Computed values

## amorphous oxide with a metal composition of In:Ga:Zn = 1:4:1, O atom (bonded to 1 In and 2 Ga; 3.76 Å from the defect) at an O vacancy (charge +2; the missing O was bonded to 1 In and 2 Ga; nearest metals In at 1.8 Å, Ga at 2.2 Å, Ga at 2.5 Å, In at 3.2 Å and Ga at 3.5 Å)
LAK on r2SCAN geometries results
remark: such values missed their lab check; a learned potential made the glass; includes a lasting rearrangement of the glass
C_Q(¹⁷O): 5.72 MHz

## surface reaction SiH3N(CH3)2* → SiH2N(CH3)2* + H* on silicon-terminated NbSi2(10-12) precovered with 3.9 CH3O/nm², 1.53 nm² cell
harmonic transition-state theory on r2SCAN+rVV10//rev-vdW-DF2 results
remark: the same calculation in rev-vdW-DF2 missed its lab check on clean surfaces' barriers; the layer rearranges into a higher form than its reference, and a lower one may exist; may be too fast, as any rise to the separated fragments isn't counted
log10(reaction probability per collision from the gas) at 300 °C, site blocking by the layer ignored: 0.0

## dissociation of adsorbed H2O2 into adsorbed OOH and H on CO-precovered Ir(111) (7.8 CO per nm²), 1.03 nm² cell
harmonic transition-state theory on RPBE//rev-vdW-DF2 results
remark: the layer rearranges into a higher form than its reference, and a lower one may exist; the reactant is unbound in this method, so this means little
decadic logarithm of the forward rate coefficient in s⁻¹ at 200 °C: 7.6
decadic logarithm of the forward rate coefficient in s⁻¹ at 300 °C: 8.6
decadic logarithm of the forward rate coefficient in s⁻¹ at 400 °C: 9.3

## W (space group Im-3m), Ta migration by the vacancy mechanism, path: the lowest for long-range travel, on W's site, paired with a vacancy of W
DFT-PBEsol results
remark: this method missed its lab check
activation volume for migration (positive when the barrier increases with pressure): 0.7 Å³
minimum ∂Em/∂ε_biax over orientations, (110) plane, tensile strain positive: -76 meV/%
biaxial strain sensitivity of the activation energy for migration, (110) plane, tension positive, signed maximum over orientations: 49 meV/%
smallest signed change in migration barrier per unit tensile strain over all orientations, uniaxial stress along [100]: -8 meV/%
upper limit over orientations of the slope of hopping barrier versus tensile strain, uniaxial loading along [100]: -3 meV/%

## a free-standing (100) film of 6 cation layers cut from antipolar orthorhombic (Pbca) ZrO2, indexed on a 10.1 × 5.3 × 5.1 Å cell, with 2 × (O replaced by NH) on each face per 27 Å² cell
LDA on r2SCAN+rVV10 geometries results
remark: not checked against measurements; the bare film is only metastable
E(products) − E(reactants) per O replaced by NH when the bare slab reacts with NH3 and liberates H2O: 0.776 eV

## transition state of the gas-phase protolysis SnCl2 + CH3C(O)OH → Sn(CH3C(O)O)Cl + HCl, singlet path
ωB97X-D3(BJ) results
d(Sn–Cl) of the breaking bond: 2.99 angstrom
Mayer bond order (MBO) of the Sn–Cl bond being broken: 0.26
d(H–O) of the breaking bond: 1.71 angstrom
Mayer bond order (MBO) of the H–O bond being broken: 0.06
length of the developing tin–oxygen bond: 2.14 angstrom
forming-bond Sn-O Mayer BO: 0.74

## α-cristobalite SiO2(101) surface with 4.9 OCH3 groups per nm², C atom (in C2H6In; bonded to 3 H and In; one of 2 alike) of reacted InMe3 (split into C2H6In (on O) and C2H6 (with CH3 from the slab, with no bond to the surface)), coverage 0.61 per nm²
HSE06 ΔSCF on r2SCAN+rVV10 geometries results
remark: its lab check passed, but had no case like this; other products may be lower
C 1s core-level binding energy (CLBE, from the surface's pre-adsorption vacuum level, aligned to one measured peak): 288.28 eV

## w-aluminum nitride, gallium–hafnium complex (GaAl–HfAl), charge 0, spin 1/2, about C1 symmetry, nucleus: Al with 4 N at 1.87 to 1.89 Å, 3.27 Å from the atom with the most spin
DFT-HSE06 results
remark: the isotropic part lacks core polarization
²⁷Al isotropic hyperfine coupling constant: 33.7 MHz
²⁷Al anisotropic hyperfine constant b (A∥ = a + 2b): 1.58 MHz

## amorphous In-Zn oxide (In:Zn = 5:1), Zn atom (bonded to 5 O at 2.00 to 2.20 Å), defect-free, quenched sample 4
DFT-r2SCAN results
remark: such values missed their lab check; a learned potential made the glass
QCC C_Q for Zn-67: -18.1 MHz
asymmetry ηQ of the quadrupole coupling tensor: 0.82

## Si2CN4 (space group Aea2), interstitial Co
r2SCAN with HSE06 band edges results
remark: a lower state may be missing; the carriers may be the host's own; a charge may not be stable
lower limit of the stable charge states: -3 e

## hexagonal gallium nitride, cadmium–fluorine complex (CdGa–FN), charge -1, atom: Ga with 1 F at 1.88 Å and 3 N at 1.90 to 1.92 Å, 1.9 Å from the defect
HSE06 ΔSCF on r2SCAN geometries results
remark: such values missed their lab check, which had only other elements
Ga 2p core-level shift (CLS) referenced to the ideal bulk crystal: 0.22 eV

## a-HfO2 surface, OH coverage 6.7 nm⁻², reaction O-H* + TaCl5 → O-TaCl4* + HCl (first ligand exchange), 1.19 nm² cell
rev-vdW-DF2//r2SCAN+rVV10 results
remark: not checked against measurements; one patch of a glass that a learned potential made
reaction energy from separated reactants to separated products: -1.75 eV
E(separated products, best site found) − E(separated reactants): -1.85 eV
E_rxn with the gaseous product still adsorbed, relative to the separated reactants: -2.25 eV
E_des (product): 0.50 eV

## amorphous oxide with a metal composition of In:Ga:Zn = 1:3:6, O atom (bonded to 1 Ga and 3 Zn; to 1 Ga and 2 Zn without the defect; 3.26 Å from the defect) at an O vacancy holding two H (charge +2; as one H on metal and a hydroxyl; the missing O was bonded to 4 Zn; nearest metals Zn at 1.8 Å, Zn at 2.1 Å, Zn at 2.7 Å, Zn at 2.9 Å and Ga at 3.5 Å)
LAK on r2SCAN geometries results
remark: such values missed their lab check; a learned potential made the glass
C_Q(¹⁷O): 2.53 MHz

## Al(C2H5)3* → Al(C2H5)2* + C2H5* on C2H5-precovered (4.4 nm⁻²) Al/Co-terminated CoAl(110), 0.91 nm² cell
optB88-vdW//rev-vdW-DF2 results
remark: the same calculation in rev-vdW-DF2 missed its lab check on clean surfaces' barriers; the layer rearranges into a higher form than its reference, and a lower one may exist; getting through the layer probably has a higher barrier
Ea,app (from the gas-phase reactant): -0.31 eV

## gaseous La(SiMe3)Cl2, name: dichloro(trimethylsilyl)lanthanum
binary-encounter-Bethe (BEB) theory on Hartree-Fock orbitals with an ωB97M-V threshold results
remark: not checked against measurements
total electron-impact ionization cross section at 8 eV: 0.0972 Å²
total electron-impact ionization cross section at 10 eV: 0.798 Å²
total electron-impact ionization cross section at 12 eV: 1.49 Å²
total electron-impact ionization cross section at 15 eV: 4.44 Å²
total electron-impact ionization cross section at 20 eV: 9.99 Å²
total electron-impact ionization cross section at 30 eV: 17.1 Å²

## hydroxylated α-Al2O3(0001), with 15.3 bridging OH per nm², C atom (in C2H5Ga; bonded to 3 H and C) of the adsorbed product of the step O-H* + O-GaEt2* → (O)2GaEt* + C2H6 (earlier: GaEt3 binds at O-H and loses Et as C2H6), coverage 0.73 per nm²
r2SCAN ΔSCF on r2SCAN+rVV10 geometries results
remark: its lab check passed, but had no case like this; the product may have lower forms
C 1s core-level binding energy (CLBE, from the surface's pre-adsorption vacuum level, aligned to one measured peak): 289.46 eV